{"compound": "Cu2ZnSnSe2Te2", "space_group": "Fmm2", "method": "GGA-PBEsol", "remark": "without LO-TO splitting", "highest zone-center phonon [cm-1]": 205}
{"compound": "RuAuZn2", "space_group": "P4/mmm", "method": "LDA", "remark": "without LO-TO splitting", "highest zone-center phonon [cm-1]": 247}